| crystal | symmetry | case | theory | volume per atom [Å³ per atom] |
|---|---|---|---|---|
| rhodium bismuth selenide RhBiSe | P2_13 | under 10 GPa | hybrid DFT (HSE06) | 19.4 |
| ZnBiTe | Pmn21 | - | r²SCAN+rVV10 | 27.4 |
| Ta2W2Ru | P-1 | - | PET-OMat-S (machine-learned potential) | 16.5 |
| palladium germanide Pd2Ge | I4/mmm | - | MS0 | 16.1 |